formula & symmetry & method & remark & formation energy referenced to the P63mc phases of BiSeCl and ScSeCl [meV/atom] \\
\hline
ScBi$_{3}$Se$_{4}$Cl$_{4}$ & No. 8 & DFT (LDA) & doubtful: it includes the strain energy of another functional's geometry & 1.186 \\